Compound; Space group; Case; Method; Remark; Result; experimental value
Fe1 Ge1 Ta1; Pnma; -; r2SCAN; -; magnetic moment per atom 0.00 μB per atom; -
Cs2V5O13; I4mm; -; r2SCAN+U+rVV10; -; "site magnetic moment (max.) 0.60 Bohr magnetons; magnetization 0.00 T; energy gain of the FM state over the most stable alternative spin configuration -6 meV per magnetic atom"; -
Al4 Ga1 Sb5; Imm2; -; HSE06; -; calculated energy band gap 1.57 eV; Al0.8Ga0.2Sb (alloy, F-43m): band gap 1.49 eV (300 K, cast ingot, p-type 8.6e17 to 2.8e18 cm-3, optical)
Cu11 Sr1; I41/amd; -; r2SCAN; -; formation energy from the elements -0.01 eV atom⁻¹; -
lanthanum sulfide bromide; Pbca; -; a fit to the RPA's screening (on r2SCAN's bands); -; screening parameter 1.23 Å⁻¹; -
MoSi2-type TaNi2; -; -; r2SCAN; -; "G 86 GPa; Young's modulus of elasticity 231 GPa"; -
calcite-type aluminum orthoborate; -; -; r2SCAN; -; calculated minimum direct band gap 6.95 eV; -
cobalt sulfarsenide; Pca21; (010) surface plane; RPBE; on (010), C next to Co, O to S; "activation barrier Ea for dissociating gaseous CO2 on the surface, calculated with the RPBE functional 2.767 eV; RPBE dissociative adsorption energy of CO2 (adjacent fragments) 1.29 eV; ETS for CO2 dissociation in RPBE 2.77 eV"; -
Fe1 Si2 Zr1; Cmce; -; r2SCAN; -; ΔE for the lowest-energy site swap of two unlike atoms 1.92 eV; -
In1 Zr1; P4/mmm; (100) surface plane; r2SCAN; -; work function φ 4.20 eV; -
barium zirconium borate; R-3c; -; DD-r2SCANH with spin-orbit coupling; -; calculated energy band gap 7.76 eV; -
O2 Sn3 Sr7; Cmmm; (010) surface plane; r2SCAN; on (010), next to Sn and Sr; "energy barrier for N2 dissociation from the molecularly adsorbed state (r²SCAN) 1.61 eV; N2 dissociation barrier starting from the gas-phase molecule at the r2SCAN level 1.41 eV; r2SCAN energy of N2 fragments coadsorbed on neighboring sites 0.29 eV; ETS for N2 dissociation in r2SCAN 1.408 eV"; -
Bi15 O64 Sc1 V16; I-4m2; -; r2SCAN; -; formation energy from the elements -2.17 eV atom⁻¹; -
Al1 Ba1 La1 O4; P212121; (101) surface plane; r2SCAN; -; surface energy 1.10 J/m^2; -
Ga2 O6 Sr3; I4/mmm; (001) surface plane; HSE06, as a correction to r2SCAN+rVV10; -; "ionization potential from the HSE06 hybrid functional 5.08 eV; electron affinity χ of the lowest-energy surface calculated with HSE06 2.18 eV"; -
Au2 La5; C2/c; (201) surface plane; r2SCAN; perhaps lowered by a distortion; surface energy 0.88 J/m^2; -
Cs2 S3 Ti1; Cmcm; -; r2SCAN; -; magnetic moment per atom 0.00 μB per atom; -
Al8 As1 Cu16 In7 S16 Se16; P1; -; r2SCANh; -; "ρ 4.74 g cm⁻³; formation energy with respect to competing phases 55 meV/atom"; -
Ag2 Mn1 Sn1 Te4; I-42m; -; r2SCAN; -; "ρ 5.66 g cm⁻³; formation energy with respect to competing phases 7 meV/atom; cohesive energy 2.93 eV atom⁻¹"; -
Ge3 Ni12 V1; Im-3m; -; r2SCAN; -; formation energy from the elements -0.23 eV atom⁻¹; -
Rb4BiIn(IO3)10; C2; -; r2SCANh; -; formation energy from the elements -0.71 eV atom⁻¹; -
B2 Hf2 Re1; P4/mbm; (201) surface plane; r2SCAN; -; work function φ 4.29 eV; -
Bi1 Ca1 Sc1; I4/mmm; (112) surface plane; r2SCAN+rVV10; -; surface energy 0.90 J/m^2; -
Be1 Ga1 Ir2; Fm-3m; F interstitial (F_i); r2SCAN; -; "interstitial fluorine binding energy -1.46 eV; volume change on inserting one F atom 12.2 Å3; difference in total cell magnetic moment (with minus without one interstitial F atom) 0.00 Bohr magnetons"; -
HfPdGe; P21/m; -; r2SCAN; -; volume per atom 16.8 Å³ per atom; -
Ge1 Hf3 O32 Sr24; Pm-3m; -; r2SCAN; -; bulk modulus 95 GPa; -
Cu2 La1 Zn9; I41/amd; -; r2SCAN; -; volume per atom 15.3 Å³ per atom; -
As4 La3 Pd4; Immm; -; r2SCAN; -; "G 45 GPa; Young's modulus of elasticity 117 GPa"; -
As2 Ti3 Zr1; I4mm; (001) surface plane, slab: large; RPBE; -; RPBE adsorption energy of H -0.611 eV; -
Cu1 V2; Immm; -; r2SCAN; -; "G 66 GPa; Young's modulus of elasticity 172 GPa"; -
zinc blende cadmium selenide; -; Ca interstitial (Ca_i); a hydrogen-like model (on r2SCAN's band mass); a hydrogen-like estimate; "defect donor level below the conduction band edge 0.02 eV; deepest defect level measured from the nearest band edge 0.06 eV"; -
Mg1 Pt1 Sr1; Pnma; (100) surface plane; r2SCAN; -; work function φ 2.51 eV; -